DFT results

| Crystal | System | Functional | Remark | Result |
|---|---|---|---|---|
| threefold-coordinated Ga with a dangling bond, bonded to two As and one O, near the interface of Al2O3 on the Ga-terminated GaAs(001) surface | 0.5 Å into the GaAs from interface 2, the lower cation-terminated (001) face of GaAs against Al2O3, total charge +1, reaction: Ga-H + H on an anion → bare Ga + H2 | r2SCAN + harmonic transition-state theory | one path at one site in one model; only H's modes are counted; no tunnelling; not checked against measurements | kinetic isotope effect on the forward rate, hydrogen over deuterium (at 125 °C) 3.5; kinetic isotope effect on the forward rate, hydrogen over deuterium (at 400 °C) 2.2; kinetic isotope effect on the reverse rate, hydrogen over deuterium (at 125 °C) 2.0; kinetic isotope effect on the reverse rate, hydrogen over deuterium (at 400 °C) 2.0 |
| SiO2(101) (α-cristobalite, single SiOH: 4.9 nm⁻²) | F atom (in F4P; bonded to P; F-P 1.55 Å; one of 2 alike) of reacted PF5 (split into F4HOP (with OH from the slab, with no bond to the surface) and F (on Si)), adsorbate coverage of 0.61 per nm² | r2SCAN ΔSCF on r2SCAN+rVV10 geometries | not checked against measurements; other products may be lower | core-level F 1s binding-energy shift (relative to F bonded to P in gaseous PF5, the mean over its unlike such atoms) -1.15 eV; initial-state part of the F 1s shift (relative to F bonded to P in gaseous PF5, the mean over its unlike such atoms) -0.43 eV; final-state (screening) part of the F 1s shift (relative to F bonded to P in gaseous PF5, the mean over its unlike such atoms) -0.72 eV |